At the HSE level, MgMnTe2 (No. 115) shows a calculated minimum direct band gap of 3.26 eV. At the r²SCANh level, Lu2MoO6 (P321) shows a calculated minimum direct band gap of 3.57 eV, a density of 7.88 g/cm^3 and a formation energy with respect to competing phases of 44 meV/atom. According to HSE, eitelite Na2Mg(CO3)2 has a calculated minimum direct band gap of 6.71 eV, a density of 2.73 g/cm^3 and a formation energy with respect to competing phases of -10 meV/atom. When Na2Mg(CO3)2 (R-3) is measured, the density is 2.734 g/cm³ (hexagonal, single crystal). According to HSE, CuGa5Te8 (P-42m) has a calculated minimum direct band gap of 1.00 eV. According to PBE0, orthorhombic DyAlO3 (remark: 4f levels left out) has a calculated minimum direct band gap of 8.27 eV and a calculated energy gap including spin-orbit interaction of 8.20 eV. At the r²SCAN+rVV10 level, Ba3Ag2S4 (C2/m) shows a calculated minimum direct band gap of 2.10 eV. At the r²SCAN level, calcite-type CrBO3 shows a calculated minimum direct band gap of 2.66 eV. At the HSE level, Ag2CdSiTe4 (I-42m) shows a calculated minimum direct band gap of 1.11 eV.